Relaxed structures from a DFT study of Si at the Σ19 (116)[1-10] symmetric tilt grain boundary in bcc W

They can include metastable forms and reference structures, such as a clean host or a free molecule. Learned potentials proposed many of the starting structures, and made any amorphous part.

A slab (SiW100), relaxed in r2SCAN with the first 14 atoms held:
101
Lattice="4.4816 6.9066 0 -4.4816 6.9066 0 0 0 38.1" pbc="T T F"
W -1.12 4.645 16.934
W -1.12 11.553 16.934
W 1.121 2.416 17.765
W 1.121 9.322 17.765
W 1.121 5.009 18.332
W -1.12 7.203 18.313
W 3.362 7.202 18.313
W 1.121 11.916 18.332
W -1.12 4.734 19.692
W -1.12 11.641 19.692
W -3.361 7.05 19.906
W 1.121 7.05 19.906
W -1.12 2.185 20.44
W -1.12 9.092 20.44
W 1.12 2 6.496
W 1.12 8.907 6.496
W -1.121 7.116 6.908
W 3.36 7.116 6.908
W 1.12 4.577 7.411
W 1.12 11.484 7.411
W -1.121 2.52 7.839
W -1.121 9.426 7.839
W -3.362 7.199 8.334
W 1.12 7.199 8.334
W -1.121 5.054 8.821
W -1.121 11.96 8.821
W 1.12 2.88 9.388
W 1.12 9.787 9.388
W -1.121 7.6 9.909
W 3.361 7.6 9.909
W -3.362 5.413 10.433
W 1.12 5.413 10.433
W -1.121 3.236 10.912
W -1.121 10.143 10.912
W -3.362 7.95 11.429
W 1.12 7.95 11.429
W -1.121 5.772 11.943
W 3.361 5.772 11.943
W 1.12 3.584 12.45
W 1.12 10.491 12.45
W -1.12 8.315 12.995
W 3.361 8.315 12.995
W -3.361 6.133 13.489
W 1.121 6.133 13.489
W -1.12 3.935 13.97
W -1.12 10.842 13.97
W 1.121 1.765 14.534
W 1.121 8.672 14.534
W -1.12 6.505 15.027
W 3.361 6.505 15.027
W 1.121 4.282 15.475
W 1.121 11.189 15.475
W -1.12 2.116 16.131
W -1.12 9.023 16.131
W -3.361 6.905 16.576
W 1.121 6.905 16.576
W 1.121 4.361 21.092
W 1.122 11.268 21.092
W -1.12 6.615 21.526
W 3.362 6.615 21.529
W 1.121 1.857 22.011
W 1.121 8.764 22.011
W -1.12 4.017 22.604
W -1.12 10.925 22.603
W -3.361 6.227 23.065
W 1.121 6.227 23.065
W -1.12 8.406 23.585
W 3.362 8.405 23.584
W 1.12 3.677 24.115
W 1.122 10.584 24.115
W -1.12 5.864 24.605
W 3.362 5.862 24.612
W -3.361 8.048 25.112
W 1.121 8.049 25.112
W -1.12 3.317 25.647
W -1.12 10.225 25.644
W -3.362 5.5 26.159
W 1.122 5.5 26.159
W -1.12 7.68 26.671
W 3.362 7.68 26.675
W 1.125 2.96 27.189
W 1.117 9.867 27.189
W -1.12 5.14 27.663
W -1.12 12.04 27.69
W -3.354 7.329 28.191
W 1.114 7.329 28.191
W -1.12 2.627 28.709
W -1.12 9.502 28.7
W 1.127 4.779 29.276
W 1.115 11.685 29.276
W 3.362 6.973 29.746
W -1.12 6.949 29.756
W 1.124 2.23 30.275
W 1.118 9.137 30.276
W -1.12 4.362 30.676
W -1.12 11.237 30.773
W -3.384 6.712 31.187
W 1.144 6.712 31.187
W -1.12 1.856 31.612
W -1.12 8.658 31.616
Si 3.361 6.31 32.367
